Sn2GeSeTe2 in P3m1, neutral Sn-on-Se antisite, 24-atom cell, from the pure elements by r2SCAN+rVV10 (remark: doubtful: it includes the strain energy of another functional's geometry) => E_f 1.60 eV
Al2GaPAs2 in Pm, No. 6, point defect H_i⁰, supercell size: 24 atoms, reference: pure elements by PET-OMat-S+D3(BJ) (machine-learned potential) => E_f 1.32 eV
Ga5P3AsSb in Cm, neutral Ga vacancy (site 5 of 5), 30-atom cell, from the pure elements by PET-OMat-S+D3(BJ) (machine-learned potential) => E_f 1.34 eV
BiSbTe3, point defect Te_Sb⁰ in a sheet, supercell size: 20 atoms, reference: pure elements by vdW-DF2 (remark: doubtful: it includes the strain energy of another functional's geometry) => E_f 0.99 eV
ZnAgLi6 in R-3m, No. 166, point defect Li_Ag⁰, supercell size: 32 atoms, reference: pure elements by DFT-PBE (remark: doubtful: it includes the strain energy of another functional's geometry) => E_f 0.75 eV
InZn2CuSe4 in I-42m, No. 121, point defect V_Cu⁰, supercell size: 32 atoms, reference: pure elements by DFT-PBE (remark: doubtful: it includes the strain energy of another functional's geometry) => E_f 0.05 eV
Ga2Cd3O6 in Cm, No. 8, point defect V_O⁰ (site 2 of 6), supercell size: 33 atoms, reference: pure elements by DFT-PBEsol => E_f 1.75 eV
Ru4GeSi3 in R3, No. 146, point defect Ge_Si⁰, supercell size: 32 atoms, reference: pure elements by PET-MAD-S 1.6 (machine-learned potential) => E_f 0.81 eV
Sc4AlN5 in R-3m, No. 166, point defect V_N⁰ (site 3 of 3), supercell size: 40 atoms, reference: pure elements by DFT-PBE => E_f 3.48 eV
ZrW2 in Fd-3m, neutral W vacancy, 24-atom cell, W-rich by MACE-MPA-0 (machine-learned potential) => E_f 3.34 eV
SnNbS4 in P2/m, No. 10, point defect V_Sn⁰, supercell size: 24 atoms, reference: pure elements by PET-OMAD-S (machine-learned potential) (remark: doubtful: it includes the strain energy of another functional's geometry) => E_f 2.61 eV
SnTiCd2O6 in R3, No. 146, point defect H_i⁰, supercell size: 40 atoms, reference: pure elements by DFT (LDA) (remark: doubtful: it includes the strain energy of another functional's geometry) => E_f 0.36 eV